Calculations on the C-N pair (interstitial C and interstitial N) in Cu (space group Fm-3m) (108-site supercell) with RPBE on rescaled r2SCAN geometries (remark: not checked against measurements) yield an E_b of the most stable configuration found (E_b > 0 for attraction) of 0.130 eV.